{"formula": "hexagonal NaNd3GeS7", "sg": "P63", "case": "(10-10) facet, terminated by half a plane of Na over S", "xc": "DFT-r2SCAN", "remark": "4f levels left out", "tensile surface stress averaged over directions [N/m]": 0.7}